triclinic HgGaAlTe3Se (space group #1) by PET-OMAD-S+D3(BJ) (machine-learned potential) → formation energy -0.30 eV per atom
trigonal La3In2Ga (space group #164) by r²SCAN → lattice parameter a 5.506 Å, cell parameter along the c axis 6.767 Å, calculated density 6.694 g cm⁻³, average nearest-neighbor distance 3.341 Å, minimum first-shell distance around Ga 3.336 Å, distance from Ga to its farthest first-shell neighbor 3.384 Å
spinel magnesium orthogermanate by HSE06@PBE → calculated minimum direct energy gap 5.136 eV; vs measured: Mg2GeO4 (spinel, Fd-3m): optical gap = 5.1 eV (film, spectroscopic ellipsometry)
orthorhombic Ti6Cd2Cu (space group #69), under uniaxial strain of +0.75% in the [010] direction by PET-MAD-S 1.6 (machine-learned potential) (remark: without LO-TO splitting) → highest-frequency Γ mode without LO–TO splitting 271 cm⁻¹